Simulation summary

compound	case	functional	remark	d_H-Ge (new bond, final state) [Å]
otherwise bare Si0.5Ge0.5(001)-2×1 surface, biaxially strained by −2.0% to match the in-plane lattice of Si	reaction BH* → B* + H* (decomposition of an adsorbed fragment; the group's H moves to a surface Ge atom that is bonded to its site) bridging neighbouring atoms of two dimers in one row (Si and Si), 2.36 nm² cell	r2SCAN+rVV10	one random arrangement of the alloy; the reference surface relaxed to a lower form; the surface rearranged as it relaxed	1.54